Calculated properties

- Ba₅Ir₂O₉ (#150): r²SCAN B/G 2.32, longitudinal speed of sound 4.20 km/s, speed of sound (transverse waves) 2.20 km/s, Debye velocity 2.46 km/s, θD 287 K, glass limit of κ_lat 0.74 W/mK
- Mg₄Rh₂Ag (#166): r²SCAN ⟨V_Bader⟩(Mg) 6.6 Å3, ⟨V_Bader⟩(Rh) 36.4 Å3, ⟨V_Bader⟩(Ag) 22.6 Å3